Simulation summary

PET-OMat-S (machine-learned potential) predicts that PdZn2PtLa4 (No. 25) has a lowest zone-center optical phonon frequency (negative if imaginary) of 24.34 1/cm.
Stillinger-Weber (force field) predicts that ZnHgCd2Te4 (No. 8) has a lowest zone-center optical phonon frequency (negative if imaginary) of 46.97 1/cm.
MACE-MPA-0 (machine-learned potential) predicts that In3PtPd2Ta3 (No. 189) has a lowest zone-center optical phonon frequency (negative if imaginary) of 53.44 1/cm.
PBEsol gives Hf2Co3Ge (P63/mmc) a lowest zone-center optical phonon frequency (negative if imaginary) of 55.30 1/cm.